First-principles data

According to DFT (r2SCAN), pyrite-type cadmium peroxide (-2.4% biaxial strain in the (110) plane) has an E(ε) − E(0) of 7.331 meV atom⁻¹ and an average of the two in-plane principal stresses (tension taken as positive) of -3.896 GPa. At the SevenNet-l3i5 (machine-learned potential) level, SnFe3Ge2 (#191) (-1.5% uniaxial strain along [11-20], other dimensions held) shows an E(ε) − E(0) of 2.007 meV atom⁻¹ and an axial stress under uniaxial loading (tensile positive) of -2.905 GPa. At the DFT (r2SCAN) level, Rb2ZrCl2I4 (#12) (+0.5% biaxial strain in the (001) plane) shows an E(ε) − E(0) of 0.173 meV atom⁻¹ and an average of the two in-plane principal stresses (tension taken as positive) of 0.141 GPa. At the DFT (r2SCAN) level, wurtzite CdS (P63mc) (+2% uniaxial strain along [0001], other dimensions held) shows an E(ε) − E(0) of 2.946 meV atom⁻¹ and an axial stress under uniaxial loading (tensile positive) of 1.842 GPa. At the B3PW91 level, Au2HgSiS3Te (#8) (+2.25% biaxial strain in the (001) plane, other dimensions held) shows an E(ε) − E(0) of 3.042 meV atom⁻¹ and an average of the two in-plane principal stresses (tension taken as positive) of 0.859 GPa. According to OFR2, GePb2Si2C4Sn (#1) (-0.5% uniaxial strain along [001]) has an E(ε) − E(0) of 0.311 meV atom⁻¹ and an axial stress under uniaxial loading (tensile positive) of -1.020 GPa. At the PET-OMat-S (machine-learned potential) level, BaPtZn (#194) (-1% uniaxial strain along [11-20]) shows an E(ε) − E(0) of 0.301 meV atom⁻¹ and an axial stress under uniaxial loading (tensile positive) of -0.362 GPa. At the vdW-DF3-opt2 level, ordered Cd0.6Hg0.4Se (#160) (+1% biaxial strain in the (10-10) plane) shows an E(ε) − E(0) of 1.056 meV atom⁻¹ and an average of the two in-plane principal stresses (tension taken as positive) of 0.597 GPa. At the DFT (LDA) level, aluminum thiophosphate (#82) (+1.5% biaxial strain in the (001) plane) shows an E(ε) − E(0) of 0.599 meV atom⁻¹ and an average of the two in-plane principal stresses (tension taken as positive) of 0.306 GPa. At the DFT (r2SCAN) level, Mg2CdHgS2Se2 (#25) (+3% biaxial strain in the (010) plane) shows an E(ε) − E(0) of 12.32 meV atom⁻¹ and an average of the two in-plane principal stresses (tension taken as positive) of 2.551 GPa. According to BLYP, LuCuO2 (#166) (+2% biaxial strain in the (10-10) plane) has an E(ε) − E(0) of 8.889 meV atom⁻¹ and an average of the two in-plane principal stresses (tension taken as positive) of 4.559 GPa. According to GFN1-xTB (tight binding), zinc-blende silicon carbide (+3% biaxial strain in the (111) plane) has an E(ε) − E(0) of 29.43 meV atom⁻¹ and an average of the two in-plane principal stresses (tension taken as positive) of 13.26 GPa. According to DFT (r2SCAN), CuPt-type In0.5Ga0.5P (+2% biaxial strain in the (10-10) plane) has an E(ε) − E(0) of 8.526 meV atom⁻¹ and an average of the two in-plane principal stresses (tension taken as positive) of 2.953 GPa. At the DFT (r2SCAN) level, KNa2POS3 (#8) (+3% biaxial strain in the (001) plane) shows an E(ε) − E(0) of 3.088 meV atom⁻¹ and an average of the two in-plane principal stresses (tension taken as positive) of 0.416 GPa. At the DFT-PBEsol level, SrCu3O4 (#65) (-1.5% uniaxial strain along [010], other dimensions held) (remark: doubtful) shows an E(ε) − E(0) of 2.864 meV atom⁻¹ and an axial stress under uniaxial loading (tensile positive) of -4.753 GPa. At the DFT-PBEsol level, Sn2Pt2S7Te (#8) (+5.4% shear strain between [001] and [010]) shows an E(ε) − E(0) of 4.365 meV atom⁻¹ and a shear stress τ of 1.131 GPa.